Cs2Te5 (space group C2/m)
functional: PET-OMat-S (machine-learned potential)
lowest optical phonon at the zone centre (negative if imaginary): 20.25 cm⁻¹
mean lattice thermal conductivity at 300 K: 0.281 W/(m K)
mean lattice thermal conductivity at 300 K with a single isotope of each element: 0.282 W/(m K)

BMg3N3 (space group P4/mmm)
functional: r2SCAN
lowest optical phonon at the zone centre (negative if imaginary): 152.7 cm⁻¹
mean lattice thermal conductivity at 300 K: 17.11 W/(m K)
lattice thermal conductivity across the c axis at 300 K: 19.39 W/(m K)
lattice thermal conductivity along the c axis at 300 K: 12.55 W/(m K)
mean lattice thermal conductivity at 300 K with a single isotope of each element: 17.63 W/(m K)

In2SbSe (space group P4/mmm)
functional: LDA
lowest optical phonon at the zone centre (negative if imaginary): 23.86 cm⁻¹

Al2B2InN5 (space group Imm2), uniaxial [001] strain of +1.5%
functional: PBEsol
lowest optical phonon at the zone centre (negative if imaginary): 131.5 cm⁻¹